formula  space group  system  theory  remark  result
monoclinic Cr2Ti2N5 (010)  #12  -  r²SCAN  -  surface energy γ 1.3 J m⁻²
CsTa14W2Si16N40  Amm2  -  r²SCAN  the magnetic order is undecided  magnetic moment 0.0 μ_B/atom
orthorhombic Sn3O2F2  #36  light: sun, lifetime: 1, gap: HSE06, bands: semilocal  a photovoltaic cell's simulation (drift-diffusion, with HSE06's gap and AMSET on r2SCAN's bands)  without piezoelectric scattering  PCE under solar illumination 10.0 %; Isc per watt of incident sunlight 229 mA/W; fill factor under solar illumination 67 %
rhombohedral ZnIn15O24  #148  -  r²SCAN  -  density 6.96 g/cc; signed distance to the hull of all other phases (positive above) 37 meV per atom; cohesive energy 4.42 eV atom⁻¹
orthorhombic KCuHfS3  #63  -  r2SCAN+rVV10  -  static permittivity εs in the screened Coulomb potential of a point charge 21.3
trigonal TiCu2As2  #164  -  r²SCAN  -  enthalpy of formation -0.4 eV atom⁻¹
tetragonal Zn4PSeSCl  #82  -  HSE06  -  enthalpy of formation -0.8 eV atom⁻¹
tetragonal SrLa2AlThN3  #107  -  r²SCAN  -  surface energy for the energetically favored orientation and termination 0.70 J m⁻²
Zr4InC3  P63/mmc  -  r²SCAN  -  G 115 GPa; Young's modulus E 279 GPa
tetragonal Cs6K2Au5Br3  #123  -  r2SCAN+rVV10  -  K0 19 GPa
tetragonal IrNbMoO6  #102  -  r2SCAN+rVV10  -  calculated Eg^dir 0.58 eV
monoclinic Be2Al5Si2As9  #5  -  r²SCAN  -  density 3.85 g/cc; signed distance to the hull of all other phases (positive above) 34 meV per atom; cohesive energy 3.82 eV atom⁻¹